First-principles data

Al5NP4 (Imm2)
functional: B3LYP
computed electronic band gap: 1.92 eV

Na2YBiTeSe3 (Pm)
functional: DD-PBE0
computed electronic band gap: 2.41 eV